r2SCAN + T-matrix and Boltzmann transport gives the Mg_B defect in cubic AsB (space group No. 216) ([defect] = 1×10²⁰ cm⁻³, q = -1, ignoring scattering from mobile carriers) (remark: this method missed its lab check on dopants that give free carriers) a lattice thermal conductivity at room temperature with defect scattering from the mass difference only of 1010 W/m·K and a lattice thermal conductivity κL at room temperature including only the force-constant perturbation of the defect of 133 W/m·K.
optB88-vdW//rev-vdW-DF2 predicts that the Ru(CH3C(CH)CHC(CH2)CH3) fragment adsorbed on the (0001) surface of ruthenium (remark: the same calculation in rev-vdW-DF2 missed its lab check) has a formation energy relative to Ru(s), CH4(g) and H2(g) of 5.89 eV.
DFT-r2SCAN predicts that yttrium- and silicon-doped Pca2_1 ZrO2 with the two dopants on 12.5% and 6.25% of the cation sites respectively and 3.12% of the O sites vacant for charge compensation (stress-free, single Zr26Y4Si2O62 special quasirandom structure, lowest-barrier path found without constraints for polarization reversal in 32 formula units) (remark: not checked against measurements) has a ferroelectric switching barrier of 77.7 meV per formula unit.
DFT-PBEsol predicts that the band of the symmetric B-H stretch of BH2 bonded to two Si (one mode per cell) at the reacting site after the step BH3(g) + H* → BH2* + H2(g) (at a surface Si atom) on H-terminated Si(001)-(2×1) (slab model with a cell area of 2.4 nm²) (remark: the product may have lower forms) has an average length of the stretching bonds of 1.215 Å.
DFT-HSE06 predicts that the Pt_i defect in β-N4Si3 (μ_tot(q = -1) = 1 μB, μ_tot(q = -2) = 0 μB) (remark: one charge is never the lowest (negative U)) has a mass-weighted atomic displacement between the relaxed -1 and -2 charge states of 1.44 amu^½ Å and a largest shift in atomic position between the relaxed -1 and -2 charge states of 0.11 Å.
r2SCAN+rVV10 gives single Li atom on Se-deficient freestanding monolayer 1T-PtSe2, with a closest pair of Se atoms removed from the top and bottom surfaces (adsorption configuration, supercell of 46 atoms excluding the adatom) a HOMO level, with the atom-side vacuum level as zero of -4.96 eV and a lowest unoccupied molecular orbital (LUMO) energy with respect to the vacuum on the atom's side of the sheet of -4.43 eV.
PBEsol ΔSCF on r2SCAN geometries predicts that the Mg_Ga–F_i pair in GaN (charge -2, atom: N with 3 Ga at 1.87 to 1.94 Å and 1 Mg at 2.11 Å, 2.1 Å from the defect) (remark: such values missed their lab check) has a N 1s core-level shift (CLS) referenced to the ideal bulk crystal of -1.76 eV.
harmonic transition-state theory on RPBE//rev-vdW-DF2 predicts that the reaction CH3CH(CH3)NCHCHNC(CH)CH3* → CH3CH(CH3)NCCHNC(CH)CH3* + H* on Al/Co-terminated CoAl(110) (remark: the program warned about an electronic state) has a log10 of the rate constant of the forward reaction in s⁻¹ at 200 °C of 6.5, a log10 of the rate constant of the forward reaction in s⁻¹ at 300 °C of 7.7, a log10 of the rate constant of the forward reaction in s⁻¹ at 400 °C of 8.5 and a log10 of the reverse rate constant in s⁻¹ at 300 °C, per site at unit coverages of 2.4.
harmonic transition-state theory on r2SCAN+rVV10//rev-vdW-DF2 predicts that the reaction MoCp2* + O* → Mo(cyclo[CCHCHCHCH])(Cp)* + OH* on Mo(111) (remark: the same calculation in rev-vdW-DF2 missed its lab check on barriers) has a log₁₀(k1/s⁻¹), forward step, per site with θ = 1 for each adsorbed reactant, T = 200 °C of 2.8, a log₁₀(k1/s⁻¹), forward step, per site with θ = 1 for each adsorbed reactant, T = 300 °C of 4.6 and a log₁₀(k1/s⁻¹), forward step, per site with θ = 1 for each adsorbed reactant, T = 400 °C of 5.9.
RPBE on rescaled r2SCAN geometries predicts that the B-H pair (interstitial B and interstitial H) in Cu (space group Fm-3m) (108-site supercell, 5.08 Å apart, sharing no host neighbours, B beside 6 Cu, H beside 6 Cu) (remark: not checked against measurements; the lone B has another site of nearly the same energy) has an E_bind (> 0 attractive, < 0 repulsive) of 0.006 eV.
transition-state theory on optB88-vdW//r2SCAN+rVV10 gives the reaction O-H* + Hf(NMe2)4 → O-Hf(NMe2)3* + HNMe2 (with further changes of bonds; Hf(NMe2)4 = tetrakis(dimethylamido)hafnium) on amorphous WO3 with 4.1 OH per nm² (a model of tungsten's native oxide) (1.46 nm² cell, gas at 10 Pa) (remark: r2SCAN+rVV10 missed its lab check on sticking probabilities; an upper limit; from a constrained structure, not a true saddle; one patch of a glass that a learned potential made; with estimated vibrations) a log10 of the rate constant from the adsorbed state in s⁻¹ at 250 °C of 5.1.
r2SCAN-D4/SMD//B3LYP-D4 gives the aqueous cleavage of the Si-Si bond of SiH(OH)-SiH2 in the ring SiH(OH)(SiH2)4 (a cluster model of amorphous silicon) by F⁻ (with 3 extra explicit water molecules and 1 M etchant, via an associative route) (remark: this method missed its lab check) a Gibbs energy change ΔG for forming the prereaction complex from the separated reactants at 25 °C of 17.5 kJ/mol, a first transition-state free energy referenced to the reactants at infinite separation (silicon–fluorine bond formation, 25 °C) of 30.9 kJ/mol, a relative Gibbs energy of intermediate 1 (adduct, 25 °C, separated reactants = 0) of 30.2 kJ/mol, a free energy of the second transition state (Si–Si bond breaking) with respect to the isolated reactants at 25 °C of 38.2 kJ/mol, a Gibbs energy of the 2nd intermediate with respect to the infinitely separated reactants at 25 °C (bond ruptured, new group attached to the centre) of 26.1 kJ/mol and a G(TS3, H transfer) − G(isolated reactants) at 25 °C of 18.5 kJ/mol.
rev-vdW-DF2 gives the SiIN(CH3)2/TiSi2(021) adsorption system (C49 phase, Si outermost layer, axes ordered a < c < b) (remark: this method missed its lab check) a formation energy referenced to gas-phase CH4, NH3, SiH4, HI and H2 of -0.54 eV.
LAK on r2SCAN geometries predicts that an O atom (bonded to 3 In and 1 Zn; 2.85 Å from the defect) at interstitial H (charge +1; as a hydroxyl; nearest metals Zn at 2.3 Å, Zn at 2.4 Å, In at 2.7 Å, In at 2.8 Å and Ga at 2.9 Å) in amorphous In-Ga-Zn-O (In:Ga:Zn = 4:2:3) (remark: such values missed their lab check; a learned potential made the glass; the structure isn't a minimum in HSE06; includes a lasting rearrangement of the glass) has an oxygen-17 quadrupolar coupling C_Q of -3.09 MHz.
HSE06-D3(BJ)//r2SCAN+rVV10 predicts that the reaction N-H* + HfCp(OMe)3 → N-Hf(C5H5)(OMe)2* + MeOH (HfCp(OMe)3 = (cyclopentadienyl)trimethoxohafnium) on (3 NH2 + 1 NH3) per 4 top Al atoms on AlN(0001) (1.00 nm² periodic slab model) (remark: r2SCAN+rVV10 missed its lab check on barriers; a lower path may exist; the polar slab has an unscreened field) has a reaction barrier from the adsorbed state of 1.25 eV and a ΔE‡ relative to the separated reactants of 0.46 eV.
ωB97X-D3(BJ) predicts that gaseous ZnCl(OMe) (name: chloro(methoxo)zinc) has a ZPE correction of 1.165 eV, a lowest vibrational frequency in the harmonic approximation of 85 cm⁻¹ and a highest vibrational frequency in the harmonic approximation of 3094 cm⁻¹.